DFT results

gaseous BH2, name: boron dihydride by ωB97X-D3(BJ) -> distance from central B to ligand H 1.192 angstrom, angle subtended at B by two H atoms 129 °
the gas-phase ion-pair formation e⁻ + ZrH3Cl → ZrH3⁺ + Cl⁻ + e⁻ by ωB97M-V//ωB97X-D3(BJ) (remark: not checked against measurements) -> thermodynamic threshold (T = 0 K) 9.09 eV
amorphous In-Zn oxide (In:Zn = 1:1), In atom (bonded to 5 O at 2.07 to 2.25 Å), defect-free, quenched sample 4 by r2SCAN with semicore states (remark: such values missed their lab check, which had only other elements; a learned potential made the glass) -> ¹¹⁵In quadrupolar coupling constant C_Q 199 MHz
RuO₂(110) (clean surface), inhibitor layer of aniline (bound by aniline → C6H6N* + H*), 1.18 nm² cell by r2SCAN+rVV10 (remark: this method missed its lab check on layers' densities and losses; another form of the layer is likelier) -> reaction energy per added molecule from 0 to 0.9 per nm² -2.38 eV, reaction energy per added molecule from 0.9 to 1.7 per nm² -2.32 eV, reaction energy per added molecule from 1.7 to 2.6 per nm² -1.75 eV
Si–N bond cleavage by H₃PO₄ at Si(NH₂)₂-NH in the Si(NH₂)₂NH(SiH₂NH) ring (silicon nitride cluster model) in aqueous solution, 3 further explicit waters, etchant at 1 mol/L, associative path by LC-ωPBE-D3(BJ)/SMD//B3LYP-D4 (remark: this method missed its lab check; the change with temperature is unreliable; ωB97M-V's Si-N barriers are far below those from measured etch rates) -> log10 of the reaction rate per bond in 1/s from the Eyring equation at 80 °C with 1 M etchant 10.3, log10 of the reaction rate per bond in 1/s from the Eyring equation at 160 °C with 1 M etchant 8.8
isolated V⁰–Mn⁰ atom pair, lowest electronic state found, spin-unrestricted by scalar-relativistic MP2 (remark: unlike r2SCAN's) -> net number of unpaired spins at a separation of 0.5 Å 0.00
unmodified copper (100), ordered monolayer of the thiol C6H6S (R-SH → RS* + ½ H2, R = phenyl), 4.51 molecules per nm², 2 per cell by r2SCAN+rVV10 on rev-vdW-DF2 geometries (remark: this kind of calculation missed its lab check; without the metal adatoms that real thiolates bind; such changes were mostly too negative) -> work function shift ΔΦ on coating -1.57 eV
water attack that cleaves the Ge–N bond of the oxidized germanium nitride surface model Ge(OH)₃-NHGe(OH)₃ in an aqueous medium, 3 further explicit waters, in pure water, associative path by r2SCAN-D4/SMD//B3LYP-D4 (remark: this method missed its lab check) -> relative free energy of the product complex (PC) at 25 °C, with the sum of the isolated reactants set to zero -21.8 kJ mol⁻¹
interstitial O at the (112)[1-10] symmetric tilt grain boundary in C11b MoSi2, 4.89 solute atoms per nm² by r2SCAN meta-GGA -> nearest-neighbour O–Si spacing (minimum) 1.69 angstrom, nearest-neighbour O–Mo spacing (minimum) 2.11 angstrom, q_Bader(O solute) -1.73 e, extra boundary-normal displacement of the grains compared with the clean boundary (positive = expansion) 0.35 angstrom
PH2 adsorbed on Si-terminated CoSi2(111) by rev-vdW-DF2 (remark: this method missed its lab check) -> reaction energy of formation from gaseous PH₃ and gaseous H₂ -1.05 eV
gaseous TaI2, name: tantalum diiodide by CCSD(T)//ωB97X-D3(BJ) (remark: not checked against measurements; a ground state's spin is unsure) -> IE_v 7.49 eV, adiabatic ionization potential 7.37 eV, electron affinity (adiabatic) 1.88 eV
InGaZnO₄ quenched into the amorphous state at 3 K ps⁻¹, Zn atom (bonded to 4 O at 1.89 to 2.15 Å), defect-free, quenched sample 2 by r2SCAN with semicore states (remark: such values missed their lab check; a learned potential made the glass) -> ⁶⁷Zn quadrupolar coupling constant C_Q -32.1 MHz
amorphous InGaZnO_x (In/Ga/Zn molar ratio 5/1/6), O atom (bonded to 1 In and 3 Zn; 3.56 Å from the defect) at an O vacancy holding two H (charge 0; as two H on metals; the missing O was bonded to 2 In and 1 Ga; nearest metals Ga at 1.8 Å, In at 2.1 Å, Zn at 3.0 Å, In at 3.2 Å and Zn at 3.4 Å) by r2SCAN meta-GGA (remark: not checked against measurements; a learned potential made the glass; includes a lasting rearrangement of the glass; with the core hole its sign may differ) -> ΔEB(O 1s, initial state) with respect to the pristine-film O average 0.11 eV, initial-state O 1s core-level binding energy shift relative to the same atom in the defect-free structure 0.04 eV
isolated Si⁰–Te⁰ atom pair, lowest electronic state found, relative to the separate atoms by scalar-relativistic Hartree-Fock (remark: not checked against measurements) -> potential energy of interaction with the atoms 2 Å apart -1.344 eV
dissociative electron attachment to gas-phase CF₃CF₂CH₃ yielding F⁻ and CH₃CF₂CF₂, parent molecule: 1,1,1,2,2-pentafluoropropane by CCSD(T)//ωB97X-D3(BJ) (remark: not checked against measurements) -> thermodynamic threshold (T = 0 K) 2.07 eV
gas-phase dissociative electron attachment e⁻ + NEtMe2 → NEtMe⁻ + CH3, parent molecule: ethyldimethylamine by B2GP-PLYP-D3(BJ)//ωB97X-D3(BJ) (remark: not checked against measurements) -> thermodynamic threshold (T = 0 K) 2.58 eV
surface step HCOOH* + F* → HCOO* + HF* on an Mo(110) slab carrying 10.7 preadsorbed F atoms per nm², 1.12 nm² cell by r2SCAN+rVV10//rev-vdW-DF2 (remark: the same calculation in rev-vdW-DF2 missed its lab check on clean surfaces' barriers; an adsorbed state may be short-lived; the layer rearranges into a higher form than its reference, and a lower one may exist; the layer has a lower arrangement that the search missed) -> reverse barrier height, Eb,rev, from products at infinite separation on the surface 0.41 eV
C_Ru in RuAl(110) (Al/Ru-terminated, site depth 4.2 Å), C relaxes off the site by BEEF-vdW on rescaled rev-vdW-DF2 geometries (remark: the same calculation in rev-vdW-DF2 missed its lab check on pure metals) -> substitution energy E_subst with CH₄ gas minus 2 H₂ as the C source and solid Ru as the Ru sink 4.26 eV
beta-gallium(III) oxide, vacancy-aluminum pair (V_Ga–Al_Ga), charge -1, spin 1, on the Ga site with 4 O at a mean 1.84 Å and the Ga site with 4 O at a mean 1.84 Å, about C2h symmetry, nucleus: Ga with 4 O at 1.82 to 1.86 Å, 4.28 Å from the atom with the most spin, mean of 2 alike by DD-PBE0 on HSE06 geometries (remark: the isotropic part lacks core polarization) -> gallium-69 contact hyperfine constant -1.89 MHz, anisotropic part (A∥ − a_iso)/2 of the ⁶⁹Ga hyperfine interaction 0.18 MHz
aqueous conversion of [TiF(H2O)5]³⁺ (octahedral, singlet) to [TiF(H2O)6]³⁺ (pentagonal bipyramidal, singlet), balanced by liquid water by LC-ωPBE-D3(BJ)/SMD//B3LYP-D4 with no outer waters (remark: not checked against measurements) -> ΔG° at 25 °C 15.5 kJ mol⁻¹
free-standing θ-Al₂O₃(100) slab (C2/m) with 6 cation layers, indexed on a 11.8 × 2.9 × 5.6 Å cell, 2×1 cell, with 1 H2O taken up on each face per 33 Å² cell by r2SCAN+rVV10 (remark: not checked against measurements) -> cation sublattice layer spacing L1–L2 (L1 at the surface, both faces averaged) 2.842 angstrom, cation sublattice layer spacing L2–L3 (L1 at the surface, both faces averaged) 2.853 angstrom, cation sublattice layer spacing L3–L4 (L1 at the surface, both faces averaged) 2.843 angstrom
gas-phase dissociation Sn(vinyl)2⁺ → Sn(vinyl) + C2H3⁺ by ωB97M-V//ωB97X-D3(BJ) (remark: not checked against measurements) -> 0 K dissociation energy 3.52 eV
model of the nitrided SiO₂–4H-SiC(112̄0) interface, Si atom (bonded to 1 O at 1.62 Å, 1 N at 1.75 Å and 2 C at 1.87 Å; 0.7 Å into the 4H-SiC from the interface) in a stack by r2SCAN ΔSCF on HSE06 geometries (remark: atoms' shifts narrowly missed their lab check; one small model of the interface; the frozen core made Si's shifts 12% too large in test molecules) -> core-level shift (CLS) of Si 2p from its mean binding energy at interior sites of the 4H-SiC 0.97 eV
H interstitial in amorphous Ga-Zn-O (Ga:Zn = 1:1), 162-atom sample no. 2 by r2SCAN meta-GGA (remark: a learned potential made the glass; not checked against measurements) -> site-averaged energy over all O sites above the lowest-energy form found, q = +1 0.76 eV, energy standard deviation across all O sites, charge +1 0.39 eV